Computed values

- (110) tetragonal GeSiW surface (I4mm), 9.2 Å slab: rev-vdW-DF2 density of states within about 0.2 eV of the Fermi level 0.601 states/eV per atom
- SSeSn, freestanding sheet: r2SCAN (remark: doubtful) ionization energy 6.54 eV
- (110) zinc-blende BiGa surface, 13.4 Å slab: PBEsol mean distance to the nearest neighbour 2.733 Å, distance between the film's outermost nuclei 11.80 Å, shortest distance between two atoms 2.720 Å
- rhombohedral SeTeW (R3m), freestanding sheet, 3-layer: PBE+rVV10L (remark: doubtful) ionization energy 3.68 eV
- orthorhombic AlGaO<sub>4</sub>Zn (Imma): PBEsol density 5.394 g/cm³, mean distance to the nearest neighbour 1.937 Å, lattice constant a 5.774 Å, lattice constant b 5.849 Å, lattice constant c 8.243 Å, mean distance from Al to its 6 nearest neighbours 1.928 Å
- rhombohedral InN<sub>5</sub>Sc<sub>2</sub>Y<sub>2</sub> (R3m), Ti dopant on an Y site (TiY) (site 2 of 2), with 12.5% titanium: PBE lattice constant a 3.323 Å, lattice constant c 40.31 Å, mean distance from the doped site to its 6 nearest neighbours 2.229 Å, change in volume per atom -1.889 %
- Zr4AlPb (P-6m2), (11-20) surface, 5.0 Å film: PBEsol surface energy 1.50 J/m2
- (010) orthorhombic NiPtSn<sub>2</sub> surface (Pnnm), 14.2 Å slab: PBE work function 4.25 eV
- (100) theta-Al<sub>2</sub>O<sub>3</sub> surface (C2/m), 5.7 Å slab: PBEsol electron affinity 2.75 eV; vs experimental value: Al2O3 (phase not stated): electron affinity 1 eV
- (010) orthorhombic SiTi surface (Cmmm), 12.4 Å slab: PBE+rVV10L work function 3.68 eV
- PtCu2 (P21/m), (010) surface, 5.4 Å film: r2SCAN surface energy 1.94 J/m2
- orthorhombic ordered Sn<sub>0.25</sub>Si<sub>0.75</sub>O<sub>2</sub> (Immm): r2SCAN density 5.160 g/cm³, mean distance to the nearest neighbour 1.799 Å, lattice constant a 5.645 Å, lattice constant b 6.039 Å, lattice constant c 6.248 Å, mean distance from Sn to its 6 nearest neighbours 1.993 Å
- trigonal SiWZr (P31m), neutral Zr on the W site (ZrW), relative to the pure elements, supercell of 27 atoms: PBEsol formation energy -0.19 eV
- Al2GeSiO7 (Cm), (010) surface, 11.8 Å film: PBEsol ionization energy 7.13 eV
- PbSnS2 (R-3m), (11-20) surface, 4.2 Å film: HSEsol calculated band gap 2.08 eV; vs experimental value: bulk PbSnS2 (Pnma): optical gap 1.05 eV
- rhombohedral ordered Cd<sub>0.5</sub>Hg<sub>0.5</sub>S<sub>0.5</sub>Te<sub>0.5</sub> (R3m): r2SCAN volume 30.5 Å³/atom
- monoclinic ordered AlP<sub>0.25</sub>As<sub>0.75</sub> (Cm): PBE formation energy -0.52 eV/atom
- (100) orthorhombic BrHOPb surface (Pnma), 10.9 Å slab: LDA (remark: doubtful: it includes the strain energy of another functional's geometry) surface energy 0.42 J/m2
- (001) orthorhombic MnTe<sub>2</sub>Zn surface (Pnnm), 4.2 Å slab: LDA surface energy 0.29 J/m2
- monoclinic ordered GeS<sub>0.25</sub>Se<sub>0.75</sub> (Pm): rVV10 (remark: doubtful) mean electron effective mass 0.30 m_e
- (100) monoclinic ordered Ge<sub>0.8</sub>Si<sub>0.2</sub> surface (C2/m), hydrogen-terminated film, 5.7 Å thick: PBE (remark: doubtful: the cell's symmetry or starting geometry may have kept it from a lower structure) electron affinity 3.27 eV
- trigonal AlGaInP<sub>3</sub> (P3m1), Cd dopant on an In site (CdIn), 1-in-4 replacement: PBEsol (remark: doubtful) net spin moment of the cell 0.000 μB, largest spin moment on one atom 0.000 μB
- Ti, (0001) film, about 12 Å thick, with Zr for the outermost Ti: AM05 density of states within about 0.2 eV of the Fermi level 0.875 states/eV per atom
- (010) orthorhombic AsIn<sub>3</sub>PSb surface (Imm2), 4.4 Å slab: PBE ionization energy 4.81 eV
- NbP (I41md), (110) surface, 3.5 Å film: PET-MAD-S 1.6 (machine-learned potential) surface energy 2.18 J/m2
- (11-20) trigonal Al<sub>2</sub>Co surface (P-3m1), 5.5 Å slab: PBEsol surface energy 1.79 J/m2
- (110) tetragonal ordered Mg<sub>0.75</sub>Zn<sub>0.25</sub>O surface (P4/mmm), 10.6 Å slab: PBE electron affinity 1.90 eV
- trigonal PtS<sub>2</sub> (P-3m1), freestanding sheet, 1L: LAK ionization energy 6.76 eV
- orthorhombic NbSi<sub>4</sub>Ti<sub>3</sub> (Pmmm), neutral Si monovacancy (VSi) (next to 4 Si and 8 Ti), relative to the pure elements, supercell of 32 atoms: PBEsol formation energy 2.30 eV
- Ni3Sn2Sb2 (C2/m): LDA (remark: without LO-TO splitting) highest zone-center phonon frequency 243 cm-1
- trigonal CHfNW (P3m1), F dopant on a C site (FC), 1-in-9 replacement: r2SCAN+SOC (remark: doubtful: it includes the strain energy of another functional's geometry) substitution energy -0.92 eV
- (110) tetragonal ordered In<sub>0.5</sub>Al<sub>0.5</sub>N surface (I-42d), 10.0 Å slab: PBE0@PBE calculated smallest direct gap 3.004 eV; vs experimental value: In0.5Al0.5N (alloy, wurtzite, P63mc): optical gap 2.56 eV (film, sputtered on sapphire, degenerate n-type 10^20-10^21 cm-3, Burstein-Moss shifted)